Calculated properties

HSE12 gives a (101)-oriented surface of NiAuIn₄ (space group P4/mmm) (d_slab = 14.6 Å) a D(E) averaged from about 0.2 eV below to about 0.2 eV above EF of 0.348 states/eV per atom. r2SCAN+SOC gives a (010)-oriented surface of Hf₃Se (space group Cmcm) (d_slab = 10.2 Å) a D(E) averaged from about 0.2 eV below to about 0.2 eV above EF of 0.930 states/eV per atom. HSE06 gives a (010)-oriented surface of Ta₅Pt (space group Cmmm) (d_slab = 13.5 Å) a D(E) averaged from about 0.2 eV below to about 0.2 eV above EF of 0.792 states/eV per atom. r2SCAN gives a (100)-oriented surface of SrAu₃Si₂ (space group C2/m) (d_slab = 7.3 Å) a D(E) averaged from about 0.2 eV below to about 0.2 eV above EF of 0.347 states/eV per atom. vdW-DF-cx predicts that WPtAu (space group P4/nmm) has a D(E) averaged from about 0.2 eV below to about 0.2 eV above EF of 0.436 states/eV per atom. r2SCAN gives a thin film exposing the (110) face of Ir₄Zn₅ (slab thickness ca. 11 Å, Miller indices {100} referred to the underlying cubic lattice) a D(E) averaged from about 0.2 eV below to about 0.2 eV above EF of 0.714 states/eV per atom. HSEsol predicts that a nanosheet of Mo₃VSe₇Te (space group Cm) (1L nanosheet) has a D(E) averaged from about 0.2 eV below to about 0.2 eV above EF of 0.413 states/eV per atom. PBEsol predicts that the (001) surface of Au2Ag3 (space group C2/m) (4.5 Å film) has a D(E) averaged from about 0.2 eV below to about 0.2 eV above EF of 0.234 states/eV per atom. PBEsol gives a (100)-oriented surface of BaAg₂GaSn (space group P4/nmm) (d_slab = 7.1 Å) (remark: doubtful) a D(E) averaged from about 0.2 eV below to about 0.2 eV above EF of 0.485 states/eV per atom. PBEsol predicts that a (0001)-oriented surface of Nb₃W (space group R3̄m) (d_slab = 5.6 Å) (remark: doubtful) has a D(E) averaged from about 0.2 eV below to about 0.2 eV above EF of 0.986 states/eV per atom. r2SCAN gives Rh₄Co (space group C2/m) a D(E) averaged from about 0.2 eV below to about 0.2 eV above EF of 1.228 states/eV per atom, a spin polarization near the Fermi level of -8.59 % and a largest local spin magnetic moment μ_spin of 2.124 Bohr magnetons. HSEsol predicts that a (100)-oriented surface of TaFe₂Pt (space group I4̄m2) (d_slab = 7.4 Å) has a D(E) averaged from about 0.2 eV below to about 0.2 eV above EF of 0.436 states/eV per atom, a spin polarization near the Fermi level of 3.51 % and a largest local spin magnetic moment μ_spin of 3.315 Bohr magnetons. r2SCAN predicts that a (101)-oriented surface of Hf₄ZrCo₅ (space group P4/mmm) (d_slab = 9.2 Å) has a D(E) averaged from about 0.2 eV below to about 0.2 eV above EF of 0.520 states/eV per atom, a spin polarization near the Fermi level of 30.72 % and a largest local spin magnetic moment μ_spin of 1.448 Bohr magnetons. r2SCAN predicts that a (101̄0)-oriented surface of TiRu₃Al₂ (space group P3̄m1) (d_slab = 11.1 Å) has a D(E) averaged from about 0.2 eV below to about 0.2 eV above EF of 0.573 states/eV per atom. r2SCAN predicts that a (100)-oriented surface of Mg₂Ru₂P (space group P4/mbm) (d_slab = 9.0 Å) has a D(E) averaged from about 0.2 eV below to about 0.2 eV above EF of 0.381 states/eV per atom. PBEsol predicts that a (001)-oriented surface of Ba₈AuIn₂ (space group C2/m) (d_slab = 22.7 Å) has a D(E) averaged from about 0.2 eV below to about 0.2 eV above EF of 1.139 states/eV per atom. optB88-vdW gives a (0001)-oriented surface of Pd₃AuSb₈ (space group R3̄) (d_slab = 7.5 Å) a D(E) averaged from about 0.2 eV below to about 0.2 eV above EF of 0.618 states/eV per atom. r2SCAN+SOC gives Sr2AuCu (space group P21/m) a D(E) averaged from about 0.2 eV below to about 0.2 eV above EF of 0.537 states/eV per atom. rev-vdW-DF2 gives a thin film exposing the (101̄0) face of Y₃Sb₂Te (slab thickness ca. 11 Å, Miller indices {211} in the underlying cubic lattice, Sc substitution at the outermost Y positions) a D(E) averaged from about 0.2 eV below to about 0.2 eV above EF of 0.786 states/eV per atom. HISS predicts that a thin film exposing the (100) face of LaAg₂Zn₂ (thickness: approx. 8 Å, indexing: ordered cell) has a D(E) averaged from about 0.2 eV below to about 0.2 eV above EF of 0.446 states/eV per atom. PBEsol predicts that a (100)-oriented surface of MnNiCu₂ (space group I4/mmm) (d_slab = 7.0 Å) has a D(E) averaged from about 0.2 eV below to about 0.2 eV above EF of 0.610 states/eV per atom, a spin polarization near the Fermi level of -37.72 % and a largest local spin magnetic moment μ_spin of 3.861 Bohr magnetons. HSE06 predicts that the (10-10) surface of CaAg2Ga (space group R-3m) (5.2 Å film) (remark: doubtful) has a D(E) averaged from about 0.2 eV below to about 0.2 eV above EF of 0.382 states/eV per atom. r2SCAN+SOC gives YScAu2Ga2 (space group P-3m1) a D(E) averaged from about 0.2 eV below to about 0.2 eV above EF of 0.340 states/eV per atom. LDA gives a (112̄0)-oriented surface of molybdenum monoarsenide (space group P6̄m2) (d_slab = 6.6 Å) a D(E) averaged from about 0.2 eV below to about 0.2 eV above EF of 0.924 states/eV per atom. AM05 predicts that a thin film exposing the (100) face of ScAgGa (approximately 9 Å in thickness, {11-20}-oriented in the parent hexagonal frame, gold in place of the outermost silver) has a D(E) averaged from about 0.2 eV below to about 0.2 eV above EF of 0.741 states/eV per atom. PBEsol predicts that a thin film exposing the (110) face of LaAu₂ (film thickness ~8 Å) has a D(E) averaged from about 0.2 eV below to about 0.2 eV above EF of 0.766 states/eV per atom. r2SCAN predicts that a (100)-oriented surface of La₂Ni₂Au (space group Cmmm) (d_slab = 7.8 Å) has a D(E) averaged from about 0.2 eV below to about 0.2 eV above EF of 0.758 states/eV per atom. EV93 gives Ag5Cu3 (space group R3m) a D(E) averaged from about 0.2 eV below to about 0.2 eV above EF of 0.279 states/eV per atom. HSE12s predicts that a (100)-oriented surface of Cu₅Ge (space group C2/m) (d_slab = 11.4 Å) has a D(E) averaged from about 0.2 eV below to about 0.2 eV above EF of 0.214 states/eV per atom. HISS gives a (001)-oriented surface of Hf₃TiIn (space group Cmcm) (d_slab = 6.5 Å) a D(E) averaged from about 0.2 eV below to about 0.2 eV above EF of 0.875 states/eV per atom. r2SCAN predicts that a (110)-oriented surface of Ta₃Mo₃C₄ (space group P4mm) (d_slab = 8.8 Å) has a D(E) averaged from about 0.2 eV below to about 0.2 eV above EF of 0.468 states/eV per atom. HISS predicts that the (110) surface of NiSn6Bi (space group C2/m) (3.4 Å film) has a D(E) averaged from about 0.2 eV below to about 0.2 eV above EF of 0.445 states/eV per atom.